DFT results

crystal	functional	interface energy [J/m²]
Mo on Ga2AsSb(110)	r²SCAN	1.29
PtSi on Si(001), with segregated Ag	r²SCAN	0.84
Si(111) contacted by TiSb₂	r²SCAN	1.09
Si(110) contacted by RuSb	r²SCAN	-0.12
BeCu on ZnO(000-1)	r²SCAN	-2.90
AlSb(001) contacted by NiGe	r²SCAN	0.83
β-Ga₂O₃(100) contacted by TiB	r²SCAN	-0.93
Zr2Ni on 4H-SiC(000-1)	r²SCAN	0.26
ZnTe(001) contacted by Ag₃Sn	r²SCAN	0.59
SiGe(001) contacted by ReB₂	r²SCAN	2.52
Ba on GaSb(001)	r²SCAN	-3.02
4H-SiC(0001̄) contacted by AuCu	r²SCAN	1.72
NiGe on ZnS(110)	r²SCAN	1.38
CdTe(001) contacted by Y	r²SCAN	-2.34
Ta3Sb on SiGe(001)	r²SCAN	0.70
Si(111) contacted by W₅Si₃	r²SCAN	1.38
F-terminated diamond(001) contacted by Ta₃Au	r²SCAN	-1.77
AlGaN₂(0001̄) contacted by TiRh₃	r²SCAN	1.55
PdGa5 on c-BN(110)	r²SCAN	3.36
NiAl on InAs(001)	r²SCAN	1.19
Ge(001) contacted by Rh₃Se₈	r²SCAN	0.56
VPd2 on InGaP2(110)	r²SCAN	-0.13
AlGaSb₂(001) contacted by ZrOs₂	r²SCAN	0.81
Sc5Si3 on Si(001), with segregated Ir	r²SCAN	0.41